r2SCAN meta-GGA run on hexagonal CeAgPb (P6₃mc, No. 186) finished: crystallographic density Dx = 9.41 g/cc
r2SCAN meta-GGA run on cubic barium hexafluororhodate(IV) (Fm3̄m, No. 225) finished: crystallographic density Dx = 3.25 g/cc
r2SCAN meta-GGA run on tetragonal Cr₄AlSi (P4/mmm, No. 123) finished: crystallographic density Dx = 5.80 g/cc
r2SCAN meta-GGA run on hexagonal Cu₃Ta₇O₁₉ (P6₃/m, No. 176) finished: crystallographic density Dx = 8.61 g/cc
r2SCAN meta-GGA run on tetragonal VPd₁₂Al₃ (P4/mmm, No. 123) finished: crystallographic density Dx = 10.1 g/cc
r2SCAN meta-GGA run on orthorhombic Tl₂Pd₃(P₂O₇)₂ (Imma, No. 74) finished: crystallographic density Dx = 5.05 g/cc
r2SCAN meta-GGA run on tetragonal Co₂NiPtN (P4/mmm, No. 123) finished: crystallographic density Dx = 11.7 g/cc
r2SCAN meta-GGA run on Ca2NiPt3Sn4 (P-4m2) finished: crystallographic density Dx = 9.13 g/cc